Calculated properties

| formula | system | theory | remark | piezoelectric constant d33,f of a clamped film (along its normal) [pm/V] |
|---|---|---|---|---|
| strontium-doped Hf0.5Zr0.5O2 in the polar Pca2_1 phase, Sr on 6.25% of cation sites with compensating V_O on 3.12% of O sites | (001) film at +2% biaxial strain, one quasi-random Hf15Zr15Sr2O62 cell, single domain, axis 1 the long one and 3 along the polarization as counted from fluorite | r2SCAN+rVV10 | not checked against measurements | -6.26 |
| polar orthorhombic (Pca21) ZrO2 with Sn on 6.25% of the cation sites | (111) film at +2% biaxial strain, one quasi-random Zr30Sn2O64 cell, single domain, axis 1 the long one and 3 along the polarization as counted from fluorite | DFT-LDA | not checked against measurements | -0.86 |